Calculated properties

Formula & System & Method & Remark & Bader charge of the reacting Cu atom at the transition state [e] & Bader charge of the reacting Hf atom at the transition state [e] & Bader charge of the reacting Cl atom at the transition state [e] \\
\hline
Cu (111), bare & reaction HfCl4 → HfCl3* + Cl* at a full inhibitor layer of 1,2,4-triazole (bound by triazole → C2H2N3* + ½ H2; 5.4 per nm²), less one molecule per cell,, slab cell with a surface area of 1.48 nm² & r²SCAN+rVV10 & the inhibitors move aside, over an unknown barrier & 0.13 & 2.49 & -0.63 \\